DFT results

We ran r2SCAN+rVV10 on (0001) surface of fluorinated α-Al₂O₃, 15.3 bridging fluorine atoms per nm², with a further 1.5 HF per nm² adsorbed (lateral cell area of 1.37 nm²) (remark: a rebuilt layer, which a real surface needn't reach) and found that its number of cleaved back bonds in the supercell is 5.